{"compound": "CaCu8In3", "space_group": "#160", "method": "r2SCAN", "Ca-3d N(E_F) per eV per Ca atom": 0.53, "Cu-3d N(E_F) per eV per Cu atom": 0.15, "In-5s N(E_F) per eV per In atom": 0.066, "In-5p N(E_F) per eV per In atom": 0.81}
{"compound": "Ti2TcGa", "space_group": "#123", "method": "r2SCAN", "Ti-3d N(E_F) per eV per Ti atom": 0.51, "Tc-4d N(E_F) per eV per Tc atom": 0.11, "Ga-4s N(E_F) per eV per Ga atom": 0.005, "Ga-4p N(E_F) per eV per Ga atom": 0.071}
{"compound": "Y3AgAl3Sn2", "space_group": "#189", "method": "r2SCAN", "Y-4d N(E_F) per eV per Y atom": 0.61, "Ag-4d N(E_F) per eV per Ag atom": 0.092, "Al-3p N(E_F) per eV per Al atom": 0.20, "Sn-5s N(E_F) per eV per Sn atom": 0.019, "Sn-5p N(E_F) per eV per Sn atom": 0.24}
{"compound": "Er7Au2Te2", "space_group": "#12", "method": "r2SCAN", "Er-5d N(E_F) per eV per Er atom": 0.71, "Au-5d N(E_F) per eV per Au atom": 0.065, "Te-5s N(E_F) per eV per Te atom": 0.009, "Te-5p N(E_F) per eV per Te atom": 0.045}
{"compound": "HfTa5W6", "space_group": "#71", "method": "r2SCAN", "Hf-5d N(E_F) per eV per Hf atom": 0.75, "Ta-5d N(E_F) per eV per Ta atom": 0.52, "W-5d N(E_F) per eV per W atom": 0.91}
{"compound": "Ti4NbNi4P4", "space_group": "I4/m", "method": "r2SCAN", "Ti-3d N(E_F) per eV per Ti atom": 1.16, "Nb-4d N(E_F) per eV per Nb atom": 0.51, "Ni-3d N(E_F) per eV per Ni atom": 0.80, "P-3p N(E_F) per eV per P atom": 0.17}
{"compound": "Yb4Ni10Ga21", "space_group": "#12", "method": "r2SCAN", "Yb-5d N(E_F) per eV per Yb atom": 0.35, "Yb-4f N(E_F) per eV per Yb atom": 1.29, "Ni-3d N(E_F) per eV per Ni atom": 0.37, "Ga-4s N(E_F) per eV per Ga atom": 0.040, "Ga-4p N(E_F) per eV per Ga atom": 0.21}
{"compound": "YAu2Ga", "space_group": "P63/mmc", "method": "r2SCAN", "Y-4d N(E_F) per eV per Y atom": 0.73, "Au-5d N(E_F) per eV per Au atom": 0.13, "Ga-4s N(E_F) per eV per Ga atom": 0.051, "Ga-4p N(E_F) per eV per Ga atom": 0.62}
{"compound": "In5Sb", "space_group": "#189", "method": "r2SCAN", "In-5s N(E_F) per eV per In atom": 0.13, "In-5p N(E_F) per eV per In atom": 0.36, "Sb-5s N(E_F) per eV per Sb atom": 0.044, "Sb-5p N(E_F) per eV per Sb atom": 0.61}
{"compound": "Ac2Ni2Se", "space_group": "#166", "method": "r²SCAN+rVV10", "Ac-6d N(E_F) per eV per Ac atom": 0.58, "Ac-5f N(E_F) per eV per Ac atom": 0.078, "Ni-3d N(E_F) per eV per Ni atom": 1.13, "Se-4p N(E_F) per eV per Se atom": 0.074}
{"compound": "Ca2ZnRhO5", "space_group": "Cmc21", "method": "r2SCAN", "Ca-3d N(E_F) per eV per Ca atom": 0.010, "Zn-3d N(E_F) per eV per Zn atom": 0.039, "Rh-4d N(E_F) per eV per Rh atom": 0.69, "O-2p N(E_F) per eV per O atom": 0.13}
{"compound": "Zr6CoGa2", "space_group": "#189", "method": "r2SCAN", "Zr-4d N(E_F) per eV per Zr atom": 1.05, "Co-3d N(E_F) per eV per Co atom": 0.56, "Ga-4s N(E_F) per eV per Ga atom": 0.023, "Ga-4p N(E_F) per eV per Ga atom": 0.31}